{"compound": "C₉H₁₉ClN₂O₂S₂Si", "space_group": "Pc", "method": "r²SCAN+rVV10", "mean Bader charge on nitrogen atoms [e]": -1.30, "mean Bader charge on hydrogen atoms [e]": 0.08, "mean Bader charge on silicon atoms [e]": 2.96, "mean Bader charge on carbon atoms [e]": 0.33, "mean Bader charge on oxygen atoms [e]": -1.36, "mean Bader charge on sulfur atoms [e]": -0.65}
{"compound": "RhCrZr₂", "space_group": "P4/mmm", "method": "DFT (r2SCAN)", "mean Bader charge on zirconium atoms [e]": 1.23, "mean Bader charge on chromium atoms [e]": -0.84, "mean Bader charge on rhodium atoms [e]": -1.62}
{"compound": "TlK₃As₂", "space_group": "Ibam", "method": "r²SCAN+rVV10", "mean Bader charge on potassium atoms [e]": 0.75, "mean Bader charge on thallium atoms [e]": 0.24, "mean Bader charge on arsenic atoms [e]": -1.25}
{"compound": "VCa₇N₆", "space_group": "Pbcn", "method": "DFT (r2SCAN)", "mean Bader charge on calcium atoms [e]": 1.36, "mean Bader charge on vanadium atoms [e]": 1.81, "mean Bader charge on nitrogen atoms [e]": -1.89}
{"compound": "In₂Y", "space_group": "Imma", "method": "DFT (r2SCAN)", "mean Bader charge on yttrium atoms [e]": 1.49, "mean Bader charge on indium atoms [e]": -0.75}
{"compound": "RhNi₃Mg₄", "space_group": "R3̄m", "method": "DFT (r2SCAN)", "mean Bader charge on magnesium atoms [e]": 1.57, "mean Bader charge on nickel atoms [e]": -1.41, "mean Bader charge on rhodium atoms [e]": -2.04}
{"compound": "YLa₃Rb₄S₈", "space_group": "R3̄m", "method": "r²SCAN+rVV10", "mean Bader charge on rubidium atoms [e]": 0.80, "mean Bader charge on lanthanum atoms [e]": 1.92, "mean Bader charge on yttrium atoms [e]": 2.05, "mean Bader charge on sulfur atoms [e]": -1.38}
{"compound": "Al₉Fe₂Sr", "space_group": "P6/mmm", "method": "DFT (r2SCAN)", "mean Bader charge on strontium atoms [e]": 1.37, "mean Bader charge on iron atoms [e]": -5.03, "mean Bader charge on aluminum atoms [e]": 0.97}